r²SCAN+rVV10 gives a neutral As vacancy in Cd2GeSiAs4 [I-4] (As-rich) a defect formation enthalpy ΔHf of 2.4 eV.
DFT (r2SCAN) predicts that a neutral vacancy on the Ge sublattice in Mn3GeC [No. 140] (Ge-rich conditions) has a defect formation enthalpy ΔHf of 1.9 eV.
r²SCAN+rVV10 gives a neutral vacancy on the As sublattice in chalcopyrite InAlAs2 (As-rich conditions) a defect formation enthalpy ΔHf of 3.7 eV.
DFT (r2SCAN) predicts that a neutral vacancy on the O sublattice in Mg14CdZnO16 [No. 123] (1a site (0, 0, 0), O-rich conditions) has a defect formation enthalpy ΔHf of 4.3 eV.
DFT (r2SCAN) gives a neutral Ge vacancy in TiGeO4 [Cmmm] (Ge-rich) a defect formation enthalpy ΔHf of 10.0 eV.
DFT (r2SCAN) gives a neutral vacancy on the In sublattice in CaAg9In2 [No. 166] (In-rich conditions) a defect formation enthalpy ΔHf of 1.0 eV.
DFT (r2SCAN) predicts that a neutral vacancy on the Mo sublattice in Ti8Mo2Ir [No. 12] (Mo-rich conditions) (remark: ends as Ti on Mo's site beside a vacancy of Ti) has a defect formation enthalpy ΔHf of 1.6 eV.
DFT (r2SCAN) predicts that a neutral vacancy on the Pd sublattice in LaPd2Ga [No. 62] (Pd-rich conditions) has a defect formation enthalpy ΔHf of 1.7 eV.
DFT (r2SCAN) gives a neutral vacancy on the Mn sublattice in AlB2-type manganese diboride (Mn-rich conditions) a defect formation enthalpy ΔHf of 1.5 eV.
DFT (r2SCAN) predicts that a neutral vacancy on the Ca sublattice in dicalcium ruthenate [No. 14] (Ca-rich conditions) has a defect formation enthalpy ΔHf of 5.8 eV.
DFT (r2SCAN) predicts that a neutral vacancy on the F sublattice in strontium fluorapatite [No. 176] (F-rich conditions) has a defect formation enthalpy ΔHf of 6.8 eV.
DFT (r2SCAN) gives a neutral Ir vacancy in U3Ir3Sb4 [I-43d] (Ir-rich) (remark: Another defect let the crystal relax to a form that is 4 meV per atom lower, so the crystal may be unstable, though in a metal so small a gain may come from the sampling of k-points) a defect formation enthalpy ΔHf of 0.9 eV.